First-principles data

| formula | space group | system | theory | result |
|---|---|---|---|---|
| SrLi2Na2P2 | R-3m | (11-20) surface plane, 11.1 Å film | PBEsol | γ_surf 0.71 J/m2 |
| L12 Pd3Fe | Pm-3m | Ag_Fe, 1 in 8 | r2SCAN | density of states N(E) averaged over approximately EF ± 0.4 eV 0.695 states/eV per atom; near-EF spin polarization -37.51 %; highest spin moment of any atom 3.567 Bohr magnetons |